| Formula | System | Functional | Remark | Shortest interfacial C-Ga bond, adsorbate C to substrate Ga [Å] | Shortest interfacial In-F bond, adsorbate In to substrate F [Å] |
|---|---|---|---|---|---|
| InMe3 adsorbed on GaN(0001), with three F for every four top Ga atoms | coverage 0.95 per nm², reacted: split into InC2H6 (on F and Ga) and CH3 (on Ga), 1 In-C bond opened | r²SCAN+rVV10 | the slab has an unscreened polarization field | 1.94 | 2.17 |